Calculations on gaseous Ti(C5Me5) (name: (pentamethylcyclopentadienyl)titanium) with ωB97M-V//ωB97X-D3(BJ) (remark: a ground state's spin is unsure) yield a Ti 4s component of the MO emptied upon vertical ionization of 80 %, a Ti 3d component of the MO emptied upon vertical ionization of 5 %, a vacated-MO fraction outside the free atoms' occupied AO shells (vertical ionization) of 10 % and a √⟨r²⟩ of the orbital emptied upon vertical ionization of 2.0 Å.

With ωB97M-V//ωB97X-D3(BJ), we obtain for gaseous TiF(OH) (name: fluoro(hydroxo)titanium) a Ti 4s component of the MO emptied upon vertical ionization of 50 %, a Ti 3d component of the MO emptied upon vertical ionization of 44 % and a √⟨r²⟩ of the orbital emptied upon vertical ionization of 1.6 Å.